1. monoclinic HfO2, lead atom occupying a hafnium lattice site (Pb_Hf), net spin 0 μB at charge 0 and 1 μB at charge -1: DD-r²SCAN + one-dimensional multiphonon theory with HSE06 coupling (remark: one charge is never the lowest (negative U); such values missed their lab check badly, and real capture can be far faster) σ_n(T = 300 K) for direct multiphonon capture of an electron at a defect of charge 0 5.1e-19 cm²